Computed values

r²SCAN run on Zr6NiPb2 in P-62m finished: Im ε_inter at ħω = 3 eV = 14, Im ε_inter at ħω = 5 eV = 10
r²SCAN run on IrPd5Zn6 in Cmmm finished: unscreened Drude plasma frequency ħω_p = 5.63 eV, lowest bare plasma energy over all polarisations = 5.50 eV, Q_LSP (−ε′/ε″) at 633 nm = 0.27, solar absorptance αs (opaque) = 36 %, daylight transmission at 10 nm thickness = 31 %, hyperbolic window width = 0.00 eV
HSE run on Sn6SeS5 in C2/m finished: calculated band gap including spin-orbit coupling = 0.16 eV
r²SCAN run on Mo4Al in I4/m finished: ⟨V_Bader⟩(Mo) = 16.7 Å^3, ⟨V_Bader⟩(Al) = 10.1 Å^3
r²SCAN run on Hf6FeSb2 in P-62m finished: number of electrons in occupied 5p states per Sb atom = 3.6, centre of gravity of the occupied Sb 5p states with respect to the Fermi energy = -3.94 eV
r²SCAN run on BaMgZn in P-62m finished: second-order elastic constant C11 = 30.7 GPa, second-order elastic constant C12 = 18.6 GPa, second-order elastic constant C13 = 22.1 GPa, second-order elastic constant C33 = 38.4 GPa, second-order elastic constant C44 = 18.7 GPa
r²SCAN run on AgAu5Si in P4/mmm finished: Fermi-level density of states = 0.31 per eV per atom
r²SCAN run on BaFe3Ge2 in P63/mmc finished: magnitude of the Ge quadrupole coupling constant = 1.80 MHz, highest nuclear quadrupole resonance frequency of germanium = 0.299 MHz
r²SCAN run on Nb3V8Mo in P3m1 finished: CIELAB lightness L* = 84, color coordinate a* = -2, b* coordinate in CIELAB colour space = 2, colour coordinate C* (CIELAB) = 3
r²SCAN+rVV10 run on BaP in Pbca finished: band-gap shift per unit pressure = -50.1 meV/GPa, calculated band gap volume deformation potential = 1.93 eV, calculated direct-gap volume deformation potential aV = 1.47 eV, hydrostatic bulk modulus = 38.5 GPa
r²SCAN+rVV10 run on SnIr2S5 in P2/m finished: hole DOS effective mass = 2.6 m_0, NV (300 K) = 1e+20 per cm³, energy separation ΔE to the next valence band = 0.02 eV
HSE run on NiZrSnSe3 in Cmcm finished: calculated band gap including spin-orbit coupling = 0.00 eV